We ran SCAN+rVV10 on a neutral Zn vacancy (site 3 of 3) in Mg3Cd2Zn3O8 [Cm, monoclinic] (32-atom host supercell) and found that its net spin magnetization integrated over the cell is 2 Bohr magnetons and its maximum local spin moment is 0.542 Bohr magnetons.
We ran r2SCAN+rVV10 on Ni substituting for Co in CaCoGa4 [P21/m] (1 in 4) and found that its density of states within about 0.4 eV of the Fermi energy is 0.422 states/eV per atom.
We ran DFT-HSE06 on the (11-20) Y3ScC2Se2 surface [P3m1, trigonal] (slab thickness = 5.5 Å) and found that its surface formation energy is 1.50 J/m^2.
When the (11-20) Ca2Au2AsSb surface [P3m1, trigonal] (slab thickness = 4.5 Å) is calculated with DFT-PBEsol, the calculated E_gap is 0.64 eV.
When a neutral Sn vacancy (site 1 of 3) in ordered Sn0.6Ge0.4 [I-4m2, tetragonal] (30-atom host supercell) is calculated with r2SCAN+D3(BJ), the density of states within about 0.4 eV of the Fermi energy is 0.211 states/eV per atom.
When ordered AlP0.5Sb0.5 [Pmc2_1, orthorhombic] is calculated with LAK (remark: doubtful: it includes the strain energy of another functional's geometry), the ΔE_f is -0.42 eV atom⁻¹.
When CaCu11Si [P-1, triclinic] is calculated with DFT-HSE06, the density of states within about 0.4 eV of the Fermi energy is 0.235 states/eV per atom.
When the (010) ordered Si0.5Ge0.25Sn0.25 surface [Fmm2, orthorhombic] (4.8 Å film with H-terminated surfaces) is calculated with DFT-r2SCAN, the ionization energy is 4.95 eV.
When a neutral Cu vacancy (next to 12 Cu) in AgCu3 [P4/mmm, tetragonal] (32-atom host supercell) is calculated with DFT (LDA), the density of states within about 0.4 eV of the Fermi energy is 0.284 states/eV per atom.
We ran DFT-PBEsol on neutral C on the Si site (site 2 of 3) in NbWSi3C5 [P3m1, trigonal] (40-atom host supercell) and found that its density of states within about 0.4 eV of the Fermi energy is 0.314 states/eV per atom.
We ran DFT-HSE06 on a neutral Tl-on-Mo antisite (5-fold site) in TlMo2O2Cl7 [P-1] (24-atom cell) and found that its calculated energy gap between occupied and unoccupied states is 0.632 eV, its net spin magnetization integrated over the cell is 1 Bohr magnetons and its maximum local spin moment is 0.858 Bohr magnetons.
We ran DFT-HSE06 on a Hf substitutional on Y in La5Y3Sb8 [R-3m, rhombohedral] (substituted fraction x = 1/6) (remark: doubtful: it includes the strain energy of another functional's geometry) and found that its substitutional energy is 1.79 eV.